Q: What does LDA give for ordered IrIn₀.₅Ga₀.₅ [P4/mmm]?
A: The density of states within about 0.2 eV of the Fermi energy is 0.304 states/eV per atom, the isotropic shear modulus μ (Hill approximation) is 81.59 GPa, the Hill-averaged Young's modulus is 218.4 GPa, the C11 is 372.4 GPa, the C12 is 122.1 GPa and the C13 is 185.2 GPa.

Q: What does MACE-MPA-0 (machine-learned potential) give for fluorite-type germania?
A: The ΔE (vs. Pa3̄ phase) is 340.4 meV per atom.

Task: estimate the r²SCAN+D3(BJ) result for La₂Te₂S [R3̄m].
Answer: V/N 35.5 A^3/atom

Task: estimate the AM05 result for delafossite CuAlO2 [R-3m] (+2% uniaxial strain along [0001], other dimensions held).
Answer: E_strained − E_unstrained 6.332 meV per atom and stress along the uniaxial loading direction (positive for tension) 10.69 GPa